DFT results

[r2SCAN, against HSE06's band edges] SrTm2O4 (space group Cmcm), interstitial H (remark: 4f levels left out): defect's donor level, below the conduction-band bottom = 0.81 eV, defect's acceptor level, above the valence-band top = 4.00 eV, defect's deepest level, from the nearer band edge = 0.81 eV, formation energy of interstitial H⁺ at the valence-band top, from H2 gas = -2.18 eV
[r2SCAN+rVV10, against HSE06's band edges] Li2Mg2Hg3Al2S9 (space group #8), P incorporated on the S sublattice (P_S): defect's donor level, below the conduction-band bottom = 2.08 eV, defect's acceptor level, above the valence-band top = 0.88 eV, defect's deepest level, from the nearer band edge = 0.88 eV, peak energy of the acceptor's emission = 1.52 eV, defect's classical barrier to capture = 1.49 eV
[r2SCAN, against HSE06's band edges] CaFe2O4-type strontium yttrium oxide, K at an interstitial site (K_i) (remark: with a trapped carrier that spread in a larger cell): defect's donor level, below the conduction-band bottom = 0.29 eV, defect's deepest level, from the nearer band edge = 0.29 eV
[r2SCAN, against HSE06's band edges] CsGaTe2 (space group #15), H at an interstitial site (H_i): defect's donor level, below the conduction-band bottom = 1.09 eV, defect's acceptor level, above the valence-band top = 1.14 eV, defect's deepest level, from the nearer band edge = 1.09 eV, formation energy of interstitial H⁺ at the valence-band top = 0.71 eV
[r2SCAN, against HSE06's band edges] Cd3SiO4F2 (space group #62), Br incorporated on the F sublattice (Br_F): defect's donor level, below the conduction-band bottom = 2.89 eV, defect's deepest level, from the nearer band edge = 0.81 eV
[r2SCAN+rVV10, against HSE06's band edges] Cu3Hg2I7 (space group #20), H at an interstitial site (H_i): defect's donor level, below the conduction-band bottom = 0.83 eV, defect's acceptor level, above the valence-band top = 0.71 eV, defect's deepest level, from the nearer band edge = 0.71 eV, formation energy of interstitial H⁺ at the valence-band top = 1.23 eV
[r2SCAN, against HSE06's band edges] Sc2WO6 (space group #60), F at an interstitial site (F_i): defect's donor level, below the conduction-band bottom = 2.48 eV, defect's acceptor level, above the valence-band top = 1.90 eV, defect's deepest level, from the nearer band edge = 1.90 eV
[r2SCAN+rVV10, against HSE06's band edges] InAl7Sb8 (space group #31), H at an interstitial site (H_i): defect's donor level, below the conduction-band bottom = 1.16 eV, defect's acceptor level, above the valence-band top = 0.21 eV, defect's deepest level, from the nearer band edge = 0.21 eV, formation energy of interstitial H⁺ at the valence-band top = 1.65 eV
[r2SCAN, against HSE06's band edges] calcium uranate (space group #166), Na incorporated on the Ca sublattice (Na_Ca): defect's donor level, below the conduction-band bottom = 2.72 eV, dopant acceptor level above the valence-band top = 1.08 eV, defect's deepest level, from the nearer band edge = 1.08 eV
[r2SCAN, against HSE06's band edges] Cu2ZnSiTe4 (space group #31), H at an interstitial site (H_i): defect's donor level, below the conduction-band bottom = 0.94 eV, defect's acceptor level, above the valence-band top = 0.23 eV, defect's deepest level, from the nearer band edge = 0.23 eV, formation energy of interstitial H⁺ at the valence-band top = 1.54 eV
[r2SCAN, against HSE06's band edges] Ca2SnGeTe4 (space group #166), H at an interstitial site (H_i): defect's donor level, below the conduction-band bottom = 1.19 eV, defect's acceptor level, above the valence-band top = 0.40 eV, defect's deepest level, from the nearer band edge = 0.40 eV, formation energy of interstitial H⁺ at the valence-band top = 1.28 eV
[r2SCAN, against HSE06's band edges] Hf5CO8 (space group #164), H at an interstitial site (H_i): defect's donor level, below the conduction-band bottom = 0.81 eV, defect's acceptor level, above the valence-band top = 1.55 eV, defect's deepest level, from the nearer band edge = 0.81 eV, formation energy of interstitial H⁺ at the valence-band top = -0.22 eV